Calculated properties

compound	space group	functional	bulk modulus B [GPa]
Au1 Cu1 In4	P4/mmm, tetragonal	PET-OMat-S (machine-learned potential)	53
B2 Ca1 S4	Cccm, orthorhombic	PET-OMat-S (machine-learned potential)	46
Ca1 Lu1 S2	P4/mmm, tetragonal	LDA	95
Ba1 O4 Sn1 Sr1	Cmcm, orthorhombic	PBEsol	115